Computed values

Within r²SCAN+rVV10, potassium magnesium chloride (K4MgCl6) [No. 167] is found to have a shear modulus G of 13 GPa and a modulus of elasticity in tension of 33 GPa. the Sc-Ir-Ag compound Sc31IrAg32 [No. 229] was studied in DFT (r2SCAN), where its volume equals 20 Å^3/atom.